Computed values

crystal; space group; system; experiment; theory; result
NaInO2; R-3m; -1.6% uniaxial strain along [1-100]; unstrained NaInO2 (R-3m): band gap = 3.9 eV (powder); PBEsol+D3; computed minimum vertical band gap 2.103 eV
ordered Ba1.5Ca0.5PbO4; P-3m1; -; -; DFT (PBEsol); heat of formation -1.96 eV atom⁻¹
GaTi3; Cmcm; -; -; DFT (PBEsol); computed band gap 0.00 eV
Be2BiGe2P3; C2; -; -; HSE12s; computed minimum vertical band gap 1.175 eV